DFT results

## Ge5SiN8 (No. 6), neutral germanium vacancy (site 4 of 5), calculated in a cell of 28 atoms
r2SCAN results
total magnetic moment per cell: 4 μ_B
largest local spin magnetic moment μ_spin: 0.871 μ_B

## epsilon-MoO3, neutral oxygen vacancy (site 2 of 3), calculated in a cell of 32 atoms
rVV10 results
remark: doubtful
total magnetic moment per cell: 0.409 μ_B
largest local spin magnetic moment μ_spin: 0.041 μ_B

## La2O3 (No. 164), substitutional nitrogen on the oxygen site (6-fold site), doped at 1 in 18, biaxially strained by -1% in the (0001) plane
PBEsol results
total magnetic moment per cell: 1 μ_B

## Na2MnCl4 (No. 55), neutral sodium vacancy, calculated in a cell of 28 atoms
PBEsol results
total magnetic moment per cell: 19 μ_B
largest local spin magnetic moment μ_spin: 4.168 μ_B

## Mg2SnGeO6 (No. 146), substitutional indium on the tin site, 1 out of 4
PBE results
total magnetic moment per cell: 0.999 μ_B
largest local spin magnetic moment μ_spin: 0.136 μ_B

## MgCd2ZnS4 (No. 156), neutral zinc vacancy, calculated in a cell of 32 atoms
r2SCAN results
total magnetic moment per cell: 1.999 μ_B
largest local spin magnetic moment μ_spin: 0.360 μ_B

## ScIn3O6 (No. 146), substitutional calcium on the scandium site, 1 out of 4
PBEsol results
total magnetic moment per cell: 0.997 μ_B
largest local spin magnetic moment μ_spin: 0.064 μ_B

## rutile HfO2 (No. 136), substitutional nitrogen on the oxygen site, x_N = 25%
PBE results
total magnetic moment per cell: 1 μ_B
largest local spin magnetic moment μ_spin: 0.518 μ_B

## α-AlF3 (R-3c), Co substituting for Al, 1 in 8
LDA+U results
total magnetic moment per cell: 4 μ_B
largest local spin magnetic moment μ_spin: 3.227 μ_B

## ScInAlN3 (No. 9), substitutional zinc on the aluminum site, 1 out of 6
revPBE results
remark: doubtful
total magnetic moment per cell: 0.000 μ_B
largest local spin magnetic moment μ_spin: 0.000 μ_B

## Si5Ge3 (No. 215), substitutional indium on the silicon site (next to 4 Si), x_In = 20%
PBE results
remark: doubtful
total magnetic moment per cell: 0.312 μ_B
largest local spin magnetic moment μ_spin: 0.026 μ_B

## InGaP2 (No. 156), substitutional ruthenium on the gallium site (site 1 of 3), 1 out of 9
PBE0 results
remark: doubtful
total magnetic moment per cell: 1 μ_B
largest local spin magnetic moment μ_spin: 0.602 μ_B

## AuSbV2O7 (No. 5), substitutional titanium on the vanadium site, x_Ti = 16.7%
r2SCAN results
total magnetic moment per cell: 1 μ_B
largest local spin magnetic moment μ_spin: 0.208 μ_B

## Cu2GaAlO4 (No. 164), substitutional zinc on the aluminum site, doped at 1 in 4, biaxially strained by -1.2% in the (0001) plane
PBEsol results
remark: doubtful
total magnetic moment per cell: 0.999 μ_B

## CaMg5Te6 (No. 8), substitutional gallium on the magnesium site (site 5 of 5), x_Ga = 10%
LDA results
remark: doubtful
total magnetic moment per cell: 0.317 μ_B
largest local spin magnetic moment μ_spin: 0.073 μ_B

## KFeSe2 (No. 5), neutral potassium vacancy, calculated in a cell of 32 atoms
r2SCAN results
remark: doubtful
total magnetic moment per cell: 0.094 μ_B
largest local spin magnetic moment μ_spin: 3.304 μ_B